Calculated properties

## AlInN2 (010) (Pmc21) [wurtzite (10-10)]/TlF (100) (Pbcm) heterostructure
r²SCAN+rVV10 with HSE06 band edges results
valence band offset (AlInN2 relative to TlF): 0.79 eV
conduction band offset (AlInN2 relative to TlF): -0.19 eV

## 3C-SiC (100) contacted by PdSn3
DFT (r2SCAN) results
interface energy E_int: 1.26 J m⁻²

## Ti(0001) on LaOCl(001) (matlockite structure)
r²SCAN+rVV10 with HSE06 band edges results
n-type Schottky barrier height: 1.31 eV

## MoW deposited on a-ZrO2
r²SCAN with HSE06 band edges results
remark: a learned potential made the glass; doubtful
p-type Schottky barrier height: 3.965 eV

## AlGaN2 (010) (Pmc21)/TaC (100) (Fm-3m) junction
r²SCAN+rVV10 results
remark: this method missed its lab check
out-of-plane static dielectric constant of the film material (bulk value): 8.62
bulk electronic dielectric constant of the film material normal to the interface: 4.74

## In0.5Al0.1875Ga0.3125Sb/InSb, coherently strained to (001)-oriented In0.875Al0.125Sb
HSE06 + SOC results
conduction band offset (InSb relative to In0.5Al0.1875Ga0.3125Sb): -0.103 eV
valence band offset (In0.5Al0.1875Ga0.3125Sb relative to InSb): -0.012 eV
computed bandgap of In0.5Al0.1875Ga0.3125Sb: 0.215 eV
computed bandgap of InSb: 0.099 eV

## Fd-3m ZrMo2(110) on Pnma Ca2Ge(011)
r²SCAN+rVV10 with HSE06 band edges results
remark: this method failed a lab check: a barrier's change between two metals on one substrate
n-type Schottky barrier height: 0.56 eV
p-type Schottky barrier height: 0.13 eV

## Ca3Ti2O7 (100) (Cmc21)/TmOI (001) (P4/nmm) junction
r²SCAN+rVV10 results
work of separation W_sep: 0.33 J m⁻²
shortest film–substrate distance: 3.44 Å
potential step due to the interface dipole: 0.19 eV

## CdS (0001) contacted by WB
r²SCAN with HSE06 band edges results
remark: this method failed its lab check
n-type Schottky barrier height: 0.38 eV
p-type Schottky barrier height: 1.78 eV

## Rh(111) on IrSi(011) (MnP structure)
r²SCAN+rVV10 results
remark: this method failed its lab check
work of separation W_sep: 4.08 J m⁻²
work of adhesion (capped at twice the metal surface energy): 4.08 J m⁻²
wetting angle: 58 degrees

## substitutional W on the Ti site at the C49-TiSi2(010)/Si(001) interface, 1.69×10¹⁴ atoms/cm²
DFT (r2SCAN) results
remark: an idealized interface; this method failed its lab check
barrier height for electrons (ΦB,n): 0.39 eV
valence-band Schottky barrier: 0.39 eV

## P41212 SiO2(001) on Im-3m Nb(100)
r²SCAN+rVV10 results
remark: carriers leaked into the film; an idealized interface; this method failed its lab check
high-frequency (clamped-ion) inverse interface capacitance: -1.8 m²/F
interface contribution to EOT (frozen ions): -0.6 Å

## V (110) on Al2O3 (100) (β-gallia type)
r²SCAN+rVV10 with HSE06 band edges results
n-type Schottky barrier height: 2.01 eV

## Fd-3m LaMg2(100) on P63/mmc SrCuAs(10-10)
r²SCAN+rVV10 results
remark: this method failed a lab check: work of separation
work of separation W_sep: 1.55 J m⁻²

## crystalline MoAlC2 deposited on a-HfSiO4, with 4.5 interfacial O atoms per nm²
DFT (r2SCAN) results
remark: a learned potential made the glass
vacuum work function of the separated metal slab: 5.168 eV

## H interstitial at the NiGe(212)/Ge(001) interface, 1.55×10¹⁴ atoms/cm²
DFT (r2SCAN) results
remark: the contact is strongly strained; an idealized interface; this method failed its lab check
interstitial energy in the germanium interior with respect to the main interface site: 1.48 eV
energy difference, interfacial interstitial minus principal interface site: 0.00 eV
interstitial site energy in the bulk-like region of NiGe, referenced to the main interfacial site: 0.59 eV

## 3C-SiC (110) contacted by CuGa2
DFT (r2SCAN) results
interface energy E_int: 2.09 J m⁻²

## Sb in place of Ge or Si at the interface of Si0.75Ge0.25 on Si(001), 1.69×10¹⁴ per cm²
DFT (r2SCAN) results
remark: the alloy is an ordered stand-in
energy for Ge-site substitution in the second Si0.75Ge0.25 atomic layer with respect to the main interfacial site: 0.00 eV
E_rel (Si site, Si0.75Ge0.25 interior, main interface site = 0): 0.02 eV
E_rel (Ge site, Si0.75Ge0.25 interior, main interface site = 0): -0.01 eV

## β-Si3N4/Si (111) junction
r²SCAN+rVV10 results
remark: not checked against measurements
cross-plane DC dielectric constant of the film: 7.70

## AlGaN2 (10-10) contacted by ScPd
r²SCAN with HSE06 band edges results
remark: this method failed its lab check
n-type Schottky barrier height: 1.13 eV
p-type Schottky barrier height: 3.05 eV

## Ni3Sn4 (001) (C2/m)/Gd3BiO3 (100) (C2/m) junction
r²SCAN+rVV10 results
remark: this method failed a lab check: work of separation
work of separation W_sep: 1.47 J m⁻²

## AlTi4N3 (0001) (P63/mmc)/Ba2MgWO6 (111) (Fm-3m) junction
r²SCAN+rVV10 results
remark: this method failed a lab check: work of separation
work of separation W_sep: 1.49 J m⁻²

## β-Ga2O3 (001) contacted by MoP
r²SCAN with HSE06 band edges results
remark: this method failed its lab check
n-type Schottky barrier height: 0.27 eV
p-type Schottky barrier height: 3.91 eV

## monolayer WSi2N4 on Pt(100)
r²SCAN+rVV10 results
work of adhesion W_adh for rigid separation: 0.576 J m⁻²
height of the monolayer above the substrate surface: 2.981 Å
contact work function: 5.793 eV
change in vacuum level upon adsorption of the 2D material: -1.056 eV

## LaRhO3 (100) (Pnma)/Si3N4 (10-10) (P31c) heterostructure
r²SCAN+rVV10 with HSE06 band edges results
valence band offset (LaRhO3 relative to Si3N4): -0.21 eV
conduction band offset (LaRhO3 relative to Si3N4): -4.21 eV

## RuAl (110) on B-ended aluminium diboride-type VB2 (0001)
r²SCAN+rVV10 results
work of separation W_sep: 4.44 J m⁻²
work of adhesion (capped at twice the metal surface energy): 4.44 J m⁻²
wetting angle: 50 degrees
interfacial spacing d: 1.79 Å

## HfSn deposited on a-Al2O3
r²SCAN with HSE06 band edges results
remark: a learned potential made the glass; doubtful
p-type Schottky barrier height: 4.416 eV

## 4H-SiC (0001) contacted by HfGa2
r²SCAN with HSE06 band edges results
remark: this method failed its lab check
n-type Schottky barrier height: 0.97 eV
p-type Schottky barrier height: 2.17 eV

## Si (111) contacted by Hf5Si3, with Te segregated at the interface
DFT (r2SCAN) results
interface energy E_int: 1.09 J m⁻²

## a-SiO2/largely crystalline HfO2 with a mixed TaO_x–GdO_x layer (75% Ta, 25% Gd)
DFT (r2SCAN) results
remark: a learned potential made the glass
threshold voltage shift ΔVth: -0.200 V
additional thickness: 3.155 Å
formation energy E_f per cation (crystalline oxide reference): 0.027 eV

## a-Si0.6La0.4O1.31N0.33 on a Si substrate
r²SCAN with hybrid band edges results
remark: a learned potential made the glass; this method failed its lab check
conduction-band offset ΔEc (barrier for electrons): 2.025 eV
valence-band offset ΔEv (barrier for holes): 2.772 eV

## C2/m Al2O3(100) on P4/nmm BaHCl(001)
r²SCAN+rVV10 with HSE06 band edges results
valence band offset (Al2O3 relative to BaHCl): -1.73 eV
conduction band offset (Al2O3 relative to BaHCl): 0.47 eV